DFT results

Compound	Case	Method	Remark	ΔE_seg for the most stable segregation site, bulk Rh substitutional reference (negative = attractive) [eV]
Cu-doped Σ11 (113)[1-10] symmetric tilt grain boundary in fcc Rh	solute concentration at the boundary of 1 atom/0.84 nm²	PBEsol	the same calculation in r2SCAN missed its lab check	-0.15